Simulation summary

When amorphous Al-Si-O-N (cation ratio Al:Si = 50:50, N/(N+O) = 0.19) is calculated with r2SCAN+rVV10 (remark: a learned potential made the glass), the high-frequency dielectric constant ε∞ is 2.83 and the static dielectric constant is 6.98.
We ran r2SCAN+rVV10 on amorphous B54Al28Mg13Si5 oxynitride with 25% N (remark: a learned potential made the glass) and found that its high-frequency dielectric constant ε∞ is 2.78 and its static dielectric constant is 7.08.
When amorphous Si0.597N0.403:H (28 at.% H, 2.331 g/cm3) is calculated with r2SCAN+rVV10 (remark: a learned potential made the glass), the high-frequency dielectric constant ε∞ is 5.87 and the static dielectric constant is 9.23.
When amorphous SnGeInZnOx (Sn:Ge:In:Zn = 48:20:16:16) is calculated with r2SCAN+rVV10 (remark: a learned potential made the glass), the high-frequency dielectric constant ε∞ is 4.11 and the static dielectric constant is 13.4.
We ran r2SCAN+rVV10 on amorphous GeSe (atomic ratio Ge:Se = 33.3:66.7) (remark: a learned potential made the glass) and found that its high-frequency dielectric constant ε∞ is 6.14 and its static dielectric constant is 8.70.
We ran r2SCAN+rVV10 on amorphous Sb36Te38Se26 (remark: a learned potential made the glass) and found that its high-frequency dielectric constant ε∞ is 15.9 and its static dielectric constant is 43.3.
When amorphous Si-Al-O-N (cation ratio Si:Al = 78:22, N/(N+O) = 0.68) is calculated with r2SCAN+rVV10 (remark: a learned potential made the glass), the high-frequency dielectric constant ε∞ is 3.54 and the static dielectric constant is 7.88.
When amorphous Si72Y28 oxynitride with 23% N is calculated with r2SCAN+rVV10 (remark: a learned potential made the glass), the high-frequency dielectric constant ε∞ is 3.11 and the static dielectric constant is 9.40.
When amorphous Sb–Te–Se (30 at.% Sb, 38 at.% Te and 32 at.% Se) is calculated with r2SCAN+rVV10 (remark: a learned potential made the glass), the high-frequency dielectric constant ε∞ is 15.3 and the static dielectric constant is 44.9.
We ran r2SCAN+rVV10 on amorphous SiCaOx (Si:Ca = 60:40) (remark: a learned potential made the glass) and found that its high-frequency dielectric constant ε∞ is 2.61 and its static dielectric constant is 8.17.
We ran r2SCAN+rVV10 on amorphous B58Si18Y18Zn6 oxide (remark: a learned potential made the glass) and found that its high-frequency dielectric constant ε∞ is 2.64 and its static dielectric constant is 6.71.
When amorphous Al-B-O-N (cation ratio Al:B = 80:20, N/(N+O) = 0.24) is calculated with r2SCAN+rVV10 (remark: a learned potential made the glass), the high-frequency dielectric constant ε∞ is 2.98 and the static dielectric constant is 7.76.
When amorphous Nb51Ta17Ti12Te20 oxide is calculated with r2SCAN+rVV10 (remark: a learned potential made the glass), the high-frequency dielectric constant ε∞ is 4.59 and the static dielectric constant is 24.4.
We ran r2SCAN+rVV10 on amorphous HfZrTaAlOx (Hf:Zr:Ta:Al = 52:24:15:9) (remark: a learned potential made the glass) and found that its high-frequency dielectric constant ε∞ is 4.42 and its static dielectric constant is 21.8.
When amorphous Zr-Al-Si-Hf-O-N (cation ratio Zr:Al:Si:Hf = 52:24:19:5, N/(N+O) = 0.36) is calculated with r2SCAN+rVV10 (remark: a learned potential made the glass), the high-frequency dielectric constant ε∞ is 4.85 and the static dielectric constant is 18.6.
When amorphous Si-Al-O-N (cation ratio Si:Al = 85:15, N/(N+O) = 0.5) is calculated with r2SCAN+rVV10 (remark: a learned potential made the glass), the high-frequency dielectric constant ε∞ is 3.22 and the static dielectric constant is 6.90.
When amorphous AlZrOx (Al:Zr = 82:18) is calculated with r2SCAN+rVV10 (remark: a learned potential made the glass), the high-frequency dielectric constant ε∞ is 3.25 and the static dielectric constant is 11.4.
We ran r2SCAN+rVV10 on amorphous GaSiOx (Ga:Si = 79:21) (remark: a learned potential made the glass) and found that its high-frequency dielectric constant ε∞ is 3.13 and its static dielectric constant is 9.35.
We ran r2SCAN+rVV10 on amorphous AlSiOx (Al:Si = 67:33) (remark: a learned potential made the glass) and found that its high-frequency dielectric constant ε∞ is 2.59 and its static dielectric constant is 6.65.
We ran r2SCAN+rVV10 on amorphous Si-Al-B-O-N (cation ratio Si:Al:B = 81:10:9, N/(N+O) = 0.75) (remark: a learned potential made the glass) and found that its high-frequency dielectric constant ε∞ is 3.66 and its static dielectric constant is 7.71.
We ran r2SCAN+rVV10 on amorphous AlSrSiOx (Al:Sr:Si = 64:27:9) (remark: a learned potential made the glass) and found that its high-frequency dielectric constant ε∞ is 2.73 and its static dielectric constant is 9.01.
When amorphous Hf-Y-Sr-O-N (cation ratio Hf:Y:Sr = 80:12:8, N/(N+O) = 0.06) is calculated with r2SCAN+rVV10 (remark: a learned potential made the glass), the high-frequency dielectric constant ε∞ is 4.31 and the static dielectric constant is 19.7.
When amorphous HfLaOx (Hf:La = 60:40) is calculated with r2SCAN+rVV10 (remark: a learned potential made the glass), the high-frequency dielectric constant ε∞ is 4.27 and the static dielectric constant is 21.8.
When amorphous Si58B42 oxynitride with 36% N is calculated with r2SCAN+rVV10 (remark: a learned potential made the glass), the high-frequency dielectric constant ε∞ is 2.65 and the static dielectric constant is 4.66.